Calculated properties

Compound; Symmetry; System; Theory; Remark; Result
Cr2Co4O9; P-3c1, no. 165; (01-11)-oriented surface; r2SCAN meta-GGA; -; surface energy 1.98 J m⁻²
Sr2Pt7AlAs3; I-4m2; (116) surface; r2SCAN meta-GGA; -; work function 4.33 eV
Re2SiO6; P-31m; -; DFT (PBEsol); -; computed minimum direct energy gap 0.57 eV
Ir2PtLaO6; Cmmm, no. 65; -; r2SCAN meta-GGA; -; magnetization M 0.00 Bohr magnetons per atom
Ni9Mg10O21; P-3c1, no. 165; -; r2SCAN+U; -; atomic volume 9.4 Å3/atom
Bi4HfBa4; P-43n, no. 218; -; r2SCAN+rVV10; -; "shear modulus μ 15 GPa; Young's modulus of elasticity 38 GPa"
GaLaN2; P3121, no. 152; -; HSEsol; -; atomic volume 14.8 Å3/atom
V2Hf2O9; Cmce, no. 64; temperature: 300; HSE06 hybrid DFT; -; component of the lattice thermal conductivity tensor along c at 300 K (DFT-HSE06, BTE) 3.37 W/mK
Ba2Mg12Ge7; P-6; -; HSE06 hybrid DFT; -; "computed minimum direct energy gap 0.20 eV; computed band gap including spin-orbit coupling 0.10 eV; mass density 3.80 g/cc; E_hull (compound itself excluded from the hull) 0 meV/atom"
KCd3InTe5; P213; -; HSE06 hybrid DFT; -; "computed minimum direct energy gap 2.41 eV; mass density 4.42 g/cc; E_hull (compound itself excluded from the hull) 122 meV/atom"
Ga4Zn3N6; Pnnm, no. 58; (010)-oriented surface; r2SCAN meta-GGA; -; surface energy 1.40 J m⁻²
MgS; P42/mnm, no. 136; temperature: 300; r2SCAN meta-GGA; -; c-axis phonon thermal conductivity κph at T = 300 K (Boltzmann transport equation, r²SCAN meta-GGA) 26.16 W/mK
BiDy2PrCs4SeS7; P3m1, no. 156; -; r2SCAN meta-GGA; -; E_form -1.82 eV atom⁻¹
Al8Fe3Mg9Si12O48; C2, no. 5; -; r2SCAN+U; the magnetic order is undecided; "largest atom-resolved magnetic moment 3.56 Bohr magnetons; net magnetization 0.06 T; ferromagnetic stabilization energy relative to the lowest competing magnetic order -1 meV per magnetic atom"
Sc2BaTe4; Pnma, no. 62; -; r2SCAN meta-GGA; -; atomic volume 32.4 Å3/atom
Ca2BN2Cl; R-3m, no. 166; (10-17)-oriented surface; r2SCAN meta-GGA; -; surface energy 0.67 J m⁻²
wadeite-type TiTl2Si3O9; -; (10-10)-oriented surface; r2SCAN meta-GGA; -; surface energy 0.91 J m⁻²
Sc2Cu3Zn8Al6; R-3m; -; r2SCAN meta-GGA; -; resistivity ρ at 300 K 18.4 uOhm cm
MnLiF3; Pnma, no. 62; -; r2SCAN+U; -; atomic volume 10.1 Å3/atom
ScCo2In; Fm-3m; (311) surface; r2SCAN meta-GGA; -; surface energy 1.70 J m⁻²
wurtzite GaSb; P63mc, no. 186; temperature: 900, carriers: electrons, doping: 19; r2SCAN meta-GGA; -; "relative contribution of polar optical phonons to electron scattering in the pure crystal at 900 K 59 %; 1/τ_POP (electrons, pure crystal, 900 K) 11.4 per ps; electrical conductivity σ calculated with AMSET for 10¹⁹ cm⁻³ electron doping at 900 K 798 S/cm; electron deformation potential 8.3 eV; high-frequency dielectric constant used as input to AMSET 14.3"
Sc2GeSe4; R-3m; -; r2SCAN meta-GGA; -; computed minimum direct energy gap 1.61 eV
PrKS2; R-3m, no. 166; -; r2SCAN+rVV10; -; "shear modulus μ 28 GPa; Young's modulus of elasticity 70 GPa"
HgK2Te; Fm-3m, no. 225; -; HSE06 hybrid DFT; -; computed minimum direct energy gap 2.38 eV